DFT results

## ordered ZnS0.25Se0.75 (No. 121), P_Se (site 2 of 2), 1/12 substitution
r2SCAN meta-GGA results
calculated widest gap near the Fermi level: 2.037 eV
calculated gap between filled and empty levels: 0.000 eV

## ordered Sr1.25Ca0.75Si (No. 6), neutral v_Sr (site 1 of 5), 24-atom supercell
r2SCAN meta-GGA results
mean outward shift of the defect site's first shell of neighbours: -0.033 Å
largest shift of a host atom: 0.329 Å

## MgZr2Rh (P4mm), (110) surface, 9.1 Å film
v2-sregTM results
work function: 3.96 eV

## WCu4Al3, (110) film, about 8 Å thick
optB86b-vdW results
work function: 4.55 eV

## Ni2Si(100) (No. 129), thickness t = 8.5 Å
HSE06 hybrid DFT results
remark: doubtful: it includes the strain energy of another functional's geometry
surface energy: 1.98 J/m2

## Hf5Fe4Ga(101) (No. 123), thickness t = 9.2 Å
HSE06 hybrid DFT results
net moment: 0.50 μB/atom

## Ag4Al3(100) (No. 71), thickness t = 6.1 Å
v2-sregTM results
work function: 4.22 eV

## Ga19Pb2N9P12 (No. 1), small pair separation
GGA-PBEsol results
remark: doubtful: the cells may differ in a second way, such as a distortion that only some of them made, so their differences needn't come from the stated change
interaction energy of the pair (negative for attraction): -2.636 eV

## Cu5In(10-10) (No. 189), thickness t = 7.9 Å
r2SCAN meta-GGA results
surface energy: 1.61 J/m2

## CuIn4 (No. 12), neutral v_Cu, 30-atom supercell
HSE12s results
density of states within about 0.4 eV of the Fermi level: 0.373 states/eV per atom

## TaC (No. 194)
rev-vdW-DF2 results
density of states within about 0.4 eV of the Fermi level: 0.388 states/eV per atom

## KAuS3(001) (No. 15), thickness t = 3.4 Å
GGA-PBEsol results
surface energy: 0.12 J/m2

## chalcopyrite CdGeP2, Fe_Cd, 1/8 substitution
r2SCAN+rVV10 results
substitution energy: 0.69 eV

## HfZrVN3(010) (No. 44), thickness t = 8.9 Å
HSE06 hybrid DFT results
density of states within about 0.2 eV of the Fermi level: 0.115 states/eV per atom
largest spin moment on one atom: 2.150 μB

## Y3VPd12 (No. 123)
r2SCAN+SOC results
density of states within about 0.4 eV of the Fermi level: 0.481 states/eV per atom

## perovskite ZnGeO3 (No. 62), B_Ge, with 12.5% boron
OFR2 results
net spin moment of the cell: 1 μB
largest spin moment on one atom: 0.440 μB

## Au2Cu2Sn (No. 127), Pb_Sn, 1/6 substitution
r2SCAN+SOC results
density of states within about 0.4 eV of the Fermi level: 0.258 states/eV per atom

## In3Ga2AsSb4(100) (No. 44), thickness t = 8.9 Å
r2SCAN+D4 results
surface energy: 0.58 J/m2

## Ti3Nb13 (No. 38), Sc_Nb (site 3 of 7), 1/26 substitution
r2SCAN+SOC results
remark: doubtful: it includes the strain energy of another functional's geometry
substitution energy: 0.52 eV

## Cs2MnBr6 (Fm-3m), Nb substituting for Mn, 1 in 4
r2SCAN meta-GGA results
lattice constant a: 10.77 Å
mean distance from the doped site to its 6 nearest neighbours: 2.536 Å
change in volume per atom: 0.620 %

## ordered CdSe0.5Te0.5(100) (No. 129), thickness t = 4.2 Å
GGA-PBEsol results
calculated band gap: 0.51 eV

## Mn2Co3Al (Cmmm), (100) surface, 7.9 Å film
r2SCAN+rVV10 results
density of states within about 0.2 eV of the Fermi level: 0.545 states/eV per atom
spin polarisation near the Fermi level: 22.07 %
largest spin moment on one atom: 3.604 μB

## PbSnSe2, neutral Pb_Se (next to 3 Pb) in a sheet, 36-atom supercell
DFT-LDA results
remark: doubtful
net spin moment of the cell: 0.141 μB
largest spin moment on one atom: 0.008 μB

## K2NaCrF6 (No. 225), neutral v_K, 30-atom supercell
GGA-PBEsol results
calculated gap between filled and empty levels: 0.000 eV

## MgCd2HgS4 (No. 121), As_S, 1/16 substitution
r2SCAN+D3(BJ)-ATM results
remark: doubtful
net spin moment of the cell: 0.333 μB
largest spin moment on one atom: 0.107 μB

## Fe(111) (No. 225), thickness t = 7.9 Å
GGA-PBEsol results
remark: doubtful
surface energy: 2.92 J/m2
expt.: Fe (phase not stated): mean surface energy = 2.1 J/m² (generally measured just below melting point)

## Mo3Ru (No. 223)
HISS results
density of states within about 0.4 eV of the Fermi level: 0.775 states/eV per atom

## Sc2AsTe (No. 166)
HSE06 hybrid DFT results
density of states within about 0.4 eV of the Fermi level: 0.367 states/eV per atom

## orthorhombic Cr2B
PBEsol+DMFT results
largest lasting moment of a d shell in the paramagnet: 0.204 μB
largest instantaneous moment of a d shell: 1.915 μB
mass enhancement of the quasiparticles: 1.251

## MgCd5S2Te4 (No. 1), neutral v_Te (site 2 of 4), 24-atom supercell
r2SCAN meta-GGA results
calculated widest gap near the Fermi level: 1.224 eV
calculated gap between filled and empty levels: 1.224 eV

## K2TlInO4 (No. 10), neutral v_Tl, relative to the pure elements, supercell of 32 atoms
HSE06 hybrid DFT results
remark: doubtful: it includes the strain energy of another functional's geometry
defect formation energy: 7.04 eV

## In3Al2As3Sb2 (No. 44)
mBEEF results
calculated band gap: 0.53 eV